Computed values

SrAg₂GeS₄ in Pmn2₁; r²SCAN+rVV10 (remark: doubtful: it relaxed to a cell whose proportions differ from the given one's by over 8%); theoretical direct band gap 2.061 eV
LaBiO2Se in P21/m, (010) surface, 8.1 Å film; r²SCAN+D4; theoretical direct band gap 2.667 eV